Simulation summary

HSE gives Bi2SbS4 (space group Imma) (-1% uniaxial strain along [100]) a mean density of states in a window of roughly ±0.4 eV centred on EF of 0.267 states/eV per atom, a strain energy of 0.208 meV atom⁻¹ and a σ (uniaxial, tension positive) of -0.274 GPa.
r²SCAN gives PtRh3Cu2Al10 (space group Amm2) a mean density of states in a window of roughly ±0.4 eV centred on EF of 0.263 states/eV per atom.
AM05 predicts that Y3NiLiCuAl3 (space group P-62c) has a mean density of states in a window of roughly ±0.4 eV centred on EF of 0.793 states/eV per atom.
OFR2 gives C6 Hf1 Nb2 Ta6 (space group Immm, no. 71) a mean density of states in a window of roughly ±0.4 eV centred on EF of 0.432 states/eV per atom.
DFT-LDA gives Ag3 Ba3 Cd2 Ge6 In1 (space group F222, no. 22) (shear strain of +3.38% between the [010] and [100] directions) a mean density of states in a window of roughly ±0.4 eV centred on EF of 0.273 states/eV per atom.
r²SCAN gives NbZrW2C4 (space group P2/m) a mean density of states in a window of roughly ±0.4 eV centred on EF of 0.337 states/eV per atom.
optB86b-vdW gives TaRh (space group Pmma) a mean density of states in a window of roughly ±0.4 eV centred on EF of 0.826 states/eV per atom.
rev-vdW-DF2 gives Hf4TiSe5Te5 (space group P3m1) (+1.5% uniaxial strain along [1-100]) a mean density of states in a window of roughly ±0.4 eV centred on EF of 0.333 states/eV per atom, a strain energy of 1.613 meV atom⁻¹ and a σ (uniaxial, tension positive) of 1.293 GPa.
r²SCAN predicts that Ba2 Mn1 Se4 (space group Fmmm, no. 69) (uniaxially strained by -1% along [100]) (remark: not the ground state; doubtful: the average over energy may be far from the value at the Fermi level itself, and can even change the other way) has a mean density of states in a window of roughly ±0.4 eV centred on EF of 0.675 states/eV per atom.
HSE predicts that Fe7 Pd3 (space group C2/m, no. 12) (moments aligned ferromagnetically) has a mean density of states in a window of roughly ±0.4 eV centred on EF of 0.336 states/eV per atom, a degree of spin polarisation around EF of -41.98 % and a largest atomic spin magnetic moment of 3.398 μ_B.
LDA+U predicts that Cm3CdO4 (space group R-3m) (remark: doubtful) has a mean density of states in a window of roughly ±0.4 eV centred on EF of 0.301 states/eV per atom.
OFR2 gives Ag1 Au3 Bi2 In3 (space group C2221, no. 20) a mean density of states in a window of roughly ±0.4 eV centred on EF of 0.370 states/eV per atom.
GGA-PBEsol gives Au1 Mn1 Ni4 (space group P-1, no. 2) (remark: not the ground state) a mean density of states in a window of roughly ±0.4 eV centred on EF of 1.528 states/eV per atom, a highest Γ-point phonon frequency of the simulation cell of 274.0 cm⁻¹ and a largest atomic spin magnetic moment of 3.169 μ_B.
r²SCAN gives Ca1 Ga1 Pb1 (space group P63/mmc, no. 194) a mean density of states in a window of roughly ±0.4 eV centred on EF of 0.119 states/eV per atom.
DFT-LDA gives TaNb (space group Pmm2) a mean density of states in a window of roughly ±0.4 eV centred on EF of 1.415 states/eV per atom.
optPBE-vdW predicts that MnCo5Al6 (space group Cmmm) has a mean density of states in a window of roughly ±0.4 eV centred on EF of 0.568 states/eV per atom, a degree of spin polarisation around EF of -38.24 % and a largest atomic spin magnetic moment of 1.229 μ_B.
r2SCAN+rVV10 predicts that TaW3SSe7 (space group P3m1) (-1.5% uniaxial strain along [11-20]) has a mean density of states in a window of roughly ±0.4 eV centred on EF of 0.200 states/eV per atom.
r²SCAN gives Cd7 S5 Se1 Te1 (space group R3m, no. 160) a mean density of states in a window of roughly ±0.4 eV centred on EF of 0.092 states/eV per atom.
vdW-DF3-opt2 predicts that ScAl5As5Se (space group P1) has a mean density of states in a window of roughly ±0.4 eV centred on EF of 0.208 states/eV per atom.
DFT-LDA gives Au8 In1 Sn2 (space group C2/m, no. 12) (-1.5% (001) biaxial strain) a mean density of states in a window of roughly ±0.4 eV centred on EF of 0.330 states/eV per atom.
GGA-PBEsol predicts that Co4 Fe4 Ga4 Nb1 Ta3 (space group P-43m, no. 215) (at 6 GPa) has a mean density of states in a window of roughly ±0.4 eV centred on EF of 0.613 states/eV per atom, a degree of spin polarisation around EF of 49.24 % and a largest atomic spin magnetic moment of 0.557 μ_B.
GGA-PBEsol gives Ag4 Pt4 Sc1 Y3 (space group Cm, no. 8) (uniaxially strained by +3.6% along [100]) a mean density of states in a window of roughly ±0.4 eV centred on EF of 0.469 states/eV per atom, a strain energy of 7.262 meV atom⁻¹ and a σ (uniaxial, tension positive) of 3.329 GPa.
r²SCAN gives CrCoPt6 (space group P4mm) (-1% biaxial strain in the (001) plane) a mean density of states in a window of roughly ±0.4 eV centred on EF of 0.983 states/eV per atom, a largest atomic spin magnetic moment of 3.234 μ_B, a strain energy of 3.181 meV atom⁻¹ and an average in-plane normal stress (+ tensile, − compressive) of -3.537 GPa.
GGA-PBEsol gives Co1 Fe5 Ge1 Mn1 (space group P2/m, no. 10) (ordered P2/m structure with 32% unlike-atom pairs) a mean density of states in a window of roughly ±0.4 eV centred on EF of 0.905 states/eV per atom, a degree of spin polarisation around EF of -4.55 %, a Hill shear modulus of 85.32 GPa, a Young's modulus E in the Hill approximation of 224.1 GPa, a highest Γ-point phonon frequency of the simulation cell of 323.2 cm⁻¹ and a largest atomic spin magnetic moment of 2.422 μ_B.
r2SCAN+D3(BJ) predicts that C6H8N8S8 (space group C2/m, no. 12) (at 3 GPa) has a mean density of states in a window of roughly ±0.4 eV centred on EF of 0.121 states/eV per atom.
PBEsol+D3 gives Cu3AsTe4 (space group Pmn21) a mean density of states in a window of roughly ±0.4 eV centred on EF of 0.484 states/eV per atom.
GGA-PBEsol predicts that Ba2 Cu1 Fe1 O3 S1 (space group P4/nmm, no. 129) (same cell size and shape as Sr2CuFeO3S) has a mean density of states in a window of roughly ±0.4 eV centred on EF of 0.356 states/eV per atom, a degree of spin polarisation around EF of -66.30 % and a largest atomic spin magnetic moment of 3.343 μ_B.
r2SCAN+D3(BJ) predicts that C16H8Br8GaS4Se8 (space group C2/c, no. 15) has a mean density of states in a window of roughly ±0.4 eV centred on EF of 0.069 states/eV per atom.
r²SCAN gives Hf1 Mo3 N6 W2 (space group P3m1, no. 156) (same cell size and shape as HfMo3Cr2N6) a mean density of states in a window of roughly ±0.4 eV centred on EF of 0.342 states/eV per atom.
GGA-PBEsol predicts that In1 Pt2 Zr1 (space group Fm-3m, no. 225) has a mean density of states in a window of roughly ±0.4 eV centred on EF of 0.565 states/eV per atom.
revTPSS gives C2 Tc1 U1 (space group Pnma, no. 62) (shear strain of +4.5% between the [001] and [100] directions) a mean density of states in a window of roughly ±0.4 eV centred on EF of 1.168 states/eV per atom.
r2SCAN+rVV10 predicts that Ti2SSe3 (space group Pmm2) (remark: doubtful: the average over energy may be far from the value at the Fermi level itself, and can even change the other way) has a mean density of states in a window of roughly ±0.4 eV centred on EF of 0.405 states/eV per atom.